Calculated properties

Task: estimate the HSE06 (VASP) result for oxygen on a monolayer of Tc on Au(111) (remark: may be unconverged).
Answer: Φ(1/4 ML) − Φ(clean) -0.64 eV

Task: estimate the r2SCAN (our DFT code, free layers: 2, k points: 12, layers: 4) result for atomic oxygen on a -2.8% strained Be(0001) surface (remark: may be unconverged).
Answer: Φ(1/4 ML) − Φ(clean) 0.26 eV

Task: estimate the r2SCAN (our DFT code) result for oxygen on a monolayer of Ni on Cu on Ni(111) at +2% strain (remark: may be unconverged).
Answer: Φ(1/4 ML) − Φ(clean) 0.50 eV

Task: estimate the r2SCAN (our DFT code) result for O/Re/Pt/Re(0001) at -2% strain (remark: may be unconverged).
Answer: Φ(1/4 ML) − Φ(clean) -0.10 eV

Task: estimate the r2SCAN (our DFT code) result for O/Ni/Zn/Ni(111) at +2% strain (remark: may be unconverged).
Answer: Φ(1/4 ML) − Φ(clean) 0.52 eV

Q: What does BEEF-vdW (Quantum ESPRESSO, free layers: 2, layers: 4) give for oxygen adsorbed on a single atomic layer of platinum on silver (111) subjected to +3.4% strain (remark: may be unconverged)?
A: The Φ(1/4 ML) − Φ(clean) is -0.02 eV.

Q: What does the mean of r2SCAN and BEEF-vdW give for oxygen on Hf(0001) at +3% strain (remark: may be unconverged)?
A: The Φ(1/4 ML) − Φ(clean) is -0.30 eV.

Task: estimate the HSE06 (VASP) result for oxygen adsorbed on a single atomic layer of ruthenium on rhenium (0001) subjected to +1.5% strain (remark: may be unconverged).
Answer: Φ(1/4 ML) − Φ(clean) 0.51 eV